First-principles data

With transition-state theory on HSE06-D3(BJ)//r2SCAN+rVV10, we obtain for the reaction CCTBA → Co2(CO)5(C6H10)* + CO (CCTBA = dicobalt hexacarbonyl tert-butylacetylene) on amorphous SiO2 with 4.1×10¹⁴ OH/cm² (1.45 nm² surface unit cell, gas-phase pressure of 10 Pa) (remark: r2SCAN+rVV10 missed its lab check on sticking probabilities; an approximate top, which may be no true saddle; an unconfirmed saddle; its electronic state is in doubt; one patch of a glass that a learned potential made; the saddle may be that of another motion; the slab has a lower form; with estimated vibrations) a log10 of the rate constant of the reaction from the adsorbed state in s⁻¹ (250 °C) of 0.8, a log10 of the reverse rate constant in s⁻¹ (250 °C) of 11.4 and a log10 of the reaction probability per collision (250 °C) of -8.7.